With rev-vdW-DF2, we obtain for H2* → 2 H* on acac-precovered Ru(0001) (1.9 acac/nm²) (1.59 nm² cell, acac: acetylacetonate) a H–H distance at the transition state (breaking bond) of 1.17 Å, a modulus of the imaginary harmonic frequency of the transition structure on a rigid slab of 789 1/cm, a Q_ads^TS (Bader, net) of -0.13 e and a zero-point vibrational energy correction to the forward reaction barrier of -0.08 eV.
With rev-vdW-DF2, we obtain for the reaction of adsorbed H2 with adsorbed F to give adsorbed HF and adsorbed H on the (100) surface of TiN terminated by both N and Ti (remark: freeing the products takes more than this barrier; DFT didn't follow the whole path; a reactant or product has no intact minimum) a H–H distance at the transition state (breaking bond) of 1.11 Å, a forming H-F bond distance at the TS of 1.15 Å, a modulus of the imaginary harmonic frequency of the transition structure on a rigid slab of 750 1/cm, a Q_ads^TS (Bader, net) of -0.72 e and a zero-point vibrational energy correction to the forward reaction barrier of -0.06 eV.